When an adsorbed Nb6 cluster on the basal plane of monolayer 1T-HfS2 is calculated with r2SCAN+rVV10 (remark: this method missed its lab check; reactions weren't searched for, so a lower one may exist), the ΔE (surface-bond-breaking vs lowest-energy intact configuration) is -1.74 eV. We ran optB86b-vdW on a 4-layer WS2 slab with stacking order AbA-CaC-AbA-BcB (stacking written from the bottom layer up, anion sites capitalized) (remark: not checked against measurements; this method probably binds layers somewhat too strongly) and found that its areal binding energy per interlayer interface is 25.05 meV Å⁻². When the reaction SiCl4(g) → SiCl3* + Cl* (dissociative adsorption) at two neighbouring top atoms (bare Si and bare Si) on otherwise H-terminated 4H-SiC(0001) (lateral cell area of 0.98 nm²) is calculated with RPBE//r2SCAN+rVV10 (remark: not checked against measurements; its electronic state is in doubt), the E(product) − E(separated reactants) is -1.46 eV. We ran HSE06 on polar orthorhombic Hf0.5Zr0.5O2 (space group Pca2_1) with 3.12% of the cations replaced by Y and 1.56% of the anions replaced by F (at zero stress, single quasirandom Zr16Hf15YO63F supercell without domain walls, tensor axes: 1 long axis, 3 along P (P = 0 in fluorite)) (remark: not checked against measurements) and found that its elastic modulus C44 is 93 GPa, its elastic modulus C55 is 85 GPa and its elastic modulus C66 is 125 GPa. When an O vacancy holding one H (charge +1) in amorphous In-Zn oxide (In:Zn = 5:1) is calculated with r2SCAN (remark: not checked against measurements; a learned potential made the glass; with the core hole its sign may differ; some sites include a lasting rearrangement of the glass), the 1σ spread of the initial-state O 1s core-level shift over 21 defect sites, each averaged over all O within 4 Å of the defect, referenced to the same atoms without the defect is 0.08 eV. When monoclinic HfO2 (P21/c) alloyed with Ba and Ta at 3.12% and 6.25% of the metal sites, respectively (stress-free, Hf29Ta2BaO64 SQS supercell, one configuration) is calculated with r2SCAN+rVV10 (remark: not checked against measurements), the polycrystalline bulk modulus in the Hill approximation is 178 GPa and the modulus of rigidity (Hill average) is 99 GPa. When an N atom (in H3N2Ni; bonded to H, N and Ni; accepting an H bond from O) of the adsorbed product of the step O-Ni(acac)* + N2H4 → O-Ni(NHNH2)* + Hacac (earlier: Ni(acac)2 binds at O-H and loses acac as Hacac) on α-cristobalite SiO2(101) with 4.9 Q³ silanols/nm² (θ = 0.61 nm⁻²) is calculated with r2SCAN on r2SCAN+rVV10 geometries (remark: the product may have lower forms), the N Bader charge (ground state) is -0.68 e, the N Bader charge (core-hole state, incl. hole charge) is -0.76 e and the screening electrons gained by the adsorbate with the core hole (Bader count, which overstates charge transfer) is 0.31. When the Pd(i) defect in hafnon (HfO4Si) is calculated with HSE06 (remark: a lower state may be missing; less sure for a partly filled d or f shell; the host's gap may be too narrow; this method missed its lab check), the (+3/+4) charge transition level above the VBM is 0.41 eV, the (+3/+4) charge transition level below the CBM is 6.83 eV, the (+2/+3) charge transition level above the VBM is 1.14 eV, the (+2/+3) charge transition level below the CBM is 6.11 eV, the (+1/+2) charge transition level above the VBM is 2.28 eV and the (+1/+2) charge transition level below the CBM is 4.97 eV.